DFT results

With r2SCAN+SOC, we obtain for Ba2Cd2As3 (space group C2/m) a valence-band spin splitting of 0.00 meV, a coefficient α of the SOC-induced valence-band spin splitting of 0.00 eV Å, a spin-orbit-induced spin splitting in the conduction band of 0.00 meV and a conduction-band spin-splitting constant α of 0.00 eV Å.

With HSE, we obtain for Sr3GaN3 (space group P63/m) a calculated E$_g$ of 1.4 eV.